[rev-vdW-DF2] W(110) with adsorbed CH3CH(CH2)OH: minimum adsorbate–surface C–W distance = 2.34 angstrom, minimum adsorbate–surface H–W distance = 2.15 angstrom, minimum adsorbate–surface O–W distance = 2.21 angstrom, intra-adsorbate C–C bond length = 1.52 angstrom, d(C–O) in the adsorbate = 1.48 angstrom